Computed values

Calculations on a Zn atom (bonded to 4 O and 1 H; to 4 O without the defect; 2.23 Å from the defect) at an O vacancy holding one H (charge -1; as H on metal; the missing O was bonded to 2 Ga and 1 Zn; nearest metals Ga at 1.4 Å, Ga at 1.6 Å, Zn at 1.7 Å, Zn at 3.2 Å and Zn at 3.3 Å) in amorphous Ga-Zn oxide (Ga:Zn = 1:5) with DFT-r2SCAN (remark: such values missed their lab check; a learned potential made the glass; it may ionize in a larger cell; metals trap two of the electrons, and in HSE06 such forms are almost never as stable as charge +1) yield a quadrupole coupling C_Q of ⁶⁷Zn of 18.5 MHz and a field-gradient asymmetry η of 0.28. Calculations on a Zn atom (bonded to 4 O; 3.48 Å from the defect) at an O vacancy (charge +2; the missing O was bonded to 2 Ga and 2 Zn; nearest metals Zn at 2.1 Å, Ga at 2.2 Å, Ga at 2.5 Å, Zn at 2.6 Å and Zn at 3.1 Å) in amorphous Ga-Zn oxide (Ga:Zn = 1:2) with LAK on r²SCAN geometries (remark: such values missed their lab check; a learned potential made the glass; includes a lasting rearrangement of the glass) yield a quadrupole coupling C_Q of ⁶⁷Zn of 32.7 MHz. Calculations on a Zn atom (bonded to 4 O; 2.46 Å from the defect) at interstitial H (charge +1; as a hydroxyl; nearest metals Zn at 2.5 Å, Zn at 2.5 Å, Zn at 2.7 Å, Zn at 2.7 Å and In at 2.8 Å) in amorphous In-Zn mixed oxide with a molar In-to-Zn ratio of 1:2 with HSE06 on r²SCAN geometries (remark: such values missed their lab check; a learned potential made the glass) yield a quadrupole coupling C_Q of ⁶⁷Zn of 17.0 MHz. Calculations on a Zn atom (bonded to 4 O and 1 H; to 4 O without the defect; 1.68 Å from the defect) at interstitial H (charge -1; as H on metal; nearest metals Zn at 1.6 Å, Zn at 1.7 Å, Zn at 2.8 Å, Zn at 3.1 Å and Zn at 3.2 Å) in amorphous In-Zn mixed oxide with a molar In-to-Zn ratio of 1:3 with DFT-r2SCAN (remark: such values missed their lab check; a learned potential made the glass; usually not the lowest form at this charge; includes a lasting rearrangement of the glass) yield a quadrupole coupling C_Q of ⁶⁷Zn of 18.0 MHz and a field-gradient asymmetry η of 0.12. Calculations on a Zn atom (bonded to 5 O; 3.28 Å from the defect) at interstitial H (charge -1; as H on metal; nearest metals Ga at 1.6 Å, Ga at 2.5 Å, Zn at 2.7 Å, Ga at 2.8 Å and Zn at 3.0 Å) in amorphous Ga-Zn mixed oxide with a molar Ga-to-Zn ratio of 1:1 with LAK on r²SCAN geometries (remark: such values missed their lab check; a learned potential made the glass; usually not the lowest form at this charge; includes a lasting rearrangement of the glass) yield a quadrupole coupling C_Q of ⁶⁷Zn of 30.9 MHz. Calculations on a Zn atom (bonded to 4 O; 2.44 Å from the defect) at an O vacancy holding two H (charge +2; as one H on metal and a hydroxyl; the missing O was bonded to 4 Zn; nearest metals Zn at 1.9 Å, Zn at 2.0 Å, Zn at 2.2 Å, Zn at 2.4 Å and Zn at 2.7 Å) in amorphous In-Zn mixed oxide with a molar In-to-Zn ratio of 1:5 with LAK on r²SCAN geometries (remark: such values missed their lab check; a learned potential made the glass) yield a quadrupole coupling C_Q of ⁶⁷Zn of -29.2 MHz.